Simulation summary

Cu1 Fe2 Pd4 Pt1 [#65] | EAM (force field) | bulk modulus 178 GPa
Pb2 Sn1 Sr1 Te4 [#10] | PBEsol | bulk modulus 43 GPa
Cu3 Ni2 Zn1 [#191] | PBEsol | bulk modulus 153 GPa
Al2 Mg1 Te4 [#166] | PBEsol+D3 | bulk modulus 32 GPa
Ca2 Sr1 Zn2 [#65] | r2SCAN | bulk modulus 25 GPa
Ag2 Au1 Sc1 [#139] | PET-OMat-S (machine-learned potential) | bulk modulus 93 GPa
Ni2RhAl [P4/mmm] | PET-OMat-S (machine-learned potential) | bulk modulus 190 GPa
Ba2 Cr1 O6 Te1 [#225] | HSE06 | bulk modulus 150 GPa